Simulation summary

According to r²SCAN+rVV10//rev-vdW-DF2, an adlayer of atomic Cu on Al/Cu-terminated θ-CuAl2(101) (in-plane cell area 1.41 nm²) (remark: not checked against measurements; the surface itself rearranges; lies above a mixture of thinner and denser layers in rev-vdW-DF2) has an average formation energy per adsorbed species at 4.3 per square nanometre, referred to solid copper of -0.05 eV.
According to ωB97M-V//ωB97X-D3(BJ), the reactant-side complex (gas-phase oxidative addition, RhCl(PF3) + H2S → RhH(SH)Cl(PF3)) (S = 1) (remark: not checked against measurements) has a H − H(separated reactants) at 298 K of -66.3 kJ mol⁻¹.
According to DFT (r2SCAN), an O atom (bonded to 2 In and 1 Ga; 3.13 Å from the defect) at an O vacancy (charge +2; the missing O was bonded to 3 Ga; nearest metals Ga at 2.2 Å, Ga at 2.5 Å, Ga at 2.6 Å, Ga at 2.8 Å and Ga at 3.1 Å) in non-crystalline In-Ga oxide of metal composition In:Ga = 2:1 (remark: such values missed their lab check; a learned potential made the glass; the structure isn't a minimum in HSE06) has a ¹⁷O quadrupole coupling constant (C_Q) of 3.46 MHz and an electric field gradient asymmetry parameter of 0.49.
At the LAK on r²SCAN geometries level, an O atom (bonded to 2 Ga and 1 Zn at 1.83 to 1.89 Å) in non-crystalline Ga-Zn oxide of metal composition Ga:Zn = 1:2 (quenched sample no. 3, free of defects) (remark: such values missed their lab check; a learned potential made the glass) shows a ¹⁷O quadrupole coupling constant (C_Q) of 5.52 MHz.
According to ωB97M-V/SMD//B3LYP-D4, P–O hydrolysis of PO(OH)2-OSi(OH)3 (PSG cluster model) in pure water (associative mechanism, in pure water, 3 extra water molecules treated explicitly) (remark: this method missed its lab check) has a Gibbs free energy of the product complex relative to the separated reactants at 25 °C of -13.2 kJ mol⁻¹.
At the rev-vdW-DF2//r²SCAN+rVV10 level, the reaction 1/2 H2(g) → H(surface) on initially bare Au(100), after adsorbing 23.8 H per nm² (1.34 nm² cell) (remark: r2SCAN+rVV10 missed its lab check; a rebuilt layer, which a real surface needn't reach) shows an avg. reaction energy, zero to current coverage of 0.30 eV and an interval-averaged reaction energy (coverage from 17.8/nm² to the current coverage) of 0.50 eV.
At the DFT (r2SCAN) level, an O atom (bonded to 2 Ga and 1 Zn; 2.62 Å from the defect) at interstitial H (charge -1; as H on metal; nearest metals Ga at 1.6 Å, Ga at 2.5 Å, Zn at 2.6 Å, Ga at 2.9 Å and Ga at 3.1 Å) in non-crystalline Ga-Zn oxide of metal composition Ga:Zn = 2:1 (remark: such values missed their lab check; a learned potential made the glass; usually not the lowest form at this charge) shows a ¹⁷O quadrupole coupling constant (C_Q) of 5.54 MHz and an electric field gradient asymmetry parameter of 0.11.
According to binary-encounter-Bethe (BEB) theory on G0W0 levels//ωB97X-D3(BJ), gaseous IrCp(CO)(N2) (name: carbonyl(cyclopentadienyl)(dinitrogen)iridium) (remark: not checked against measurements) has a total EI cross section (50 eV) of 23.8 Å², a total EI cross section (70 eV) of 25.2 Å², a total EI cross section (100 eV) of 24.7 Å², a total EI cross section (200 eV) of 19.9 Å², a total EI cross section (500 eV) of 11.8 Å² and a total EI cross section (1000 eV) of 7.23 Å².
According to RPBE ΔSCF on r²SCAN+rVV10 geometries, a surface Ta atom (bonded to H and 3 N, and to O and C of the adsorbate; level with the adsorbate-free surface's top heavy atom) beside reacted acetic acid (split into C2H3O (on Ta), O (on Ta) and H (on Ta)) on bare θ-TaN(0001), ending in Ta (surface coverage 1.12 nm⁻²) (remark: its lab check passed, but had no case like this; the surface is metastable, as it has a lower form; its calibration, in a metal, may not carry over; other products may be lower) has a Ta 4f7/2 BE (vs. EF, one-point calibration to experiment) of 22.99 eV.
At the r²SCAN+rVV10 level, Mg-doped tetragonal (P42/nmc) ZrO2 with Mg on 6.25% of cation sites and compensating vacancies on 3.12% of O sites (coherent with the (111) plane of the polar phase at -2% biaxial strain, in its own most stable orientation, one SQS supercell (Zr30Mg2O62)) shows a mean in-plane stress (tensile positive) of -2.6 GPa.
According to optB88-vdW//rev-vdW-DF2, the reaction Ru(EtCp)(dmpd)* → Ru(dmpd)* + (EtCp)* on Ru(0001) precovered with 7.5 NH per nm² (1.59 nm² cell, dmpd: 2,4-dimethylpentadienyl) (remark: the same calculation in rev-vdW-DF2 missed its lab check on clean surfaces' barriers; the layer has a lower arrangement that the search missed; DFT didn't follow the whole path; it binds differently on the clean surface; the clean surface's value is doubtful) has a ΔEa,app (covered − clean), with gas-phase reference states of 1.08 eV.
According to r²SCAN+rVV10//rev-vdW-DF2, the surface reaction SiH3CH3* → CH3* + SiH3* on the (011) face of MnP-type RhSi (lattice axes ordered b < a < c) with Si termination and 12.6 preadsorbed Si per nm² (in-plane cell area 1.58 nm²) (remark: the same calculation in rev-vdW-DF2 missed its lab check on clean surfaces' barriers; the search may have missed a lower arrangement of the layer; it binds differently on the clean surface) has a ΔEa,app (covered − clean), with gas-phase reference states of -0.11 eV.